amorphous In-Zn-O with In:Zn = 1:3, Zn atom (bonded to 4 O; 3.00 Å from the defect) at interstitial H (charge +1; as a hydroxyl; nearest metals Zn at 2.4 Å, Zn at 2.4 Å, Zn at 2.5 Å, Zn at 2.5 Å and In at 3.0 Å) / DFT (r2SCAN) (remark: not checked against measurements; a learned potential made the glass; includes a lasting rearrangement of the glass; without the cell's charged background, about 0.2 eV higher per unit of positive charge; with the core hole its sign may differ) / Zn 1s BE shift (initial state only) vs. mean Zn BE of the defect-free film -0.38 eV / change in the atom's initial-state Zn 1s binding energy on introducing the defect -0.14 eV
amorphous In-Zn oxide (In:Zn = 1:1), Zn atom (bonded to 4 O; 2.82 Å from the defect) at interstitial H (charge -1; as a hydroxyl; nearest metals Zn at 2.4 Å, Zn at 2.5 Å, Zn at 2.8 Å, Zn at 2.8 Å and Zn at 2.8 Å) / DFT (r2SCAN) (remark: not checked against measurements; a learned potential made the glass; it may ionize in a larger cell; metals trap two of the electrons, and in HSE06 such forms are almost never as stable as charge +1; without the cell's charged background, about 0.2 eV higher per unit of positive charge; with the core hole its sign may differ) / Zn 1s BE shift (initial state only) vs. mean Zn BE of the defect-free film 0.27 eV / change in the atom's initial-state Zn 1s binding energy on introducing the defect 0.17 eV